Computed values

Task: estimate the PBEsol result for cubic Li<sub>2</sub>CdSn (F-43m).
Answer: lowest optical phonon frequency at Γ (imaginary shown as negative) 126.9 cm^-1

Q: What does PBEsol give for cubic MgInGa<sub>4</sub>S<sub>8</sub> (F-43m) (-2% uniaxial deformation along [111])?
A: The lowest optical phonon frequency at Γ (imaginary shown as negative) is 64.42 cm^-1.

Task: estimate the r2SCAN result for Cs2NbO3F (I4mm) (on the lattice of Rb2NbO3F) (remark: without LO-TO splitting).
Answer: maximum zone-center phonon frequency (no LO-TO splitting) 823 cm^-1

Task: estimate the optPBE-vdW result for tetragonal Ti<sub>3</sub>Te<sub>2</sub> (I4/mmm).
Answer: volume per atom 22.7 A^3/atom

Q: What does EAM (force field) give for tetragonal MgMoPt<sub>6</sub> (P4/mmm)?
A: The VRH shear modulus G is 42.59 GPa, the modulus of elasticity (Hill average) is 119.4 GPa, the C11 is 241.5 GPa, the C12 is 188.5 GPa, the C13 is 181.5 GPa and the C33 is 230.5 GPa.

Q: What does r2SCAN give for cubic TiS2 (Fd-3m)?
A: The B<sub>0</sub> is 54 GPa.
In the lab, TiS2 (P-3m1) shows a bulk modulus of 45.9 GPa.

Task: estimate the SevenNet-l3i5+D3(BJ) (machine-learned potential) result for cubic LiNbOsPb (F-43m).
Answer: C11 162.3 GPa, C12 187.1 GPa and C44 29.70 GPa

Task: estimate the MACE-MPA-0 (machine-learned potential) result for rhombohedral SrCu<sub>4</sub>Ag (R3m).
Answer: transverse acoustic velocity v<sub>T</sub> in polycrystalline form 1.645 km/s and Debye temperature from elastic constants 211.4 K

Q: What does PET-OMat-S+D3(BJ) (machine-learned potential) give for monoclinic Y<sub>2</sub>H<sub>2</sub>SeS<sub>3</sub> (Pm) (-1.5% uniaxial deformation along [010])?
A: The lowest optical phonon frequency at Γ (imaginary shown as negative) is 49.86 cm^-1.

Q: What does r2SCAN give for hexagonal Ti<sub>4</sub>ZnInC<sub>2</sub> (P-6m2)?
A: The volume per atom is 14.4 A^3/atom.

Q: What does DD-RSH-CAM give for monoclinic K<sub>2</sub>CaIBr<sub>3</sub> (Cm) (+2% uniaxial deformation along [010])?
A: The calculated minimum direct band gap is 6.264 eV.

Q: What does PBEsol give for monoclinic ZrTiMo<sub>2</sub>N<sub>2</sub> (Pm)?
A: The B<sub>0</sub> is 255 GPa.